| compound | system | method | remark | isotropic ⁶⁹Ga hyperfine coupling a [MHz] | axial ⁶⁹Ga hyperfine coupling b (A∥ = a + 2b) [MHz] |
|---|---|---|---|---|---|
| gallium(III) phosphide | complex of a cadmium atom occupying a gallium lattice site and interstitial hydrogen, charge -1, spin 1/2, about C3v symmetry, nucleus: Ga with 4 P at 2.35 to 2.37 Å and 1 H at 2.57 Å, 2.57 Å from the atom with the most spin, mean of 3 alike | PBEsol on HSE06 geometries | this charge is never the stable one; the isotropic part lacks core polarization | 412 | 7.03 |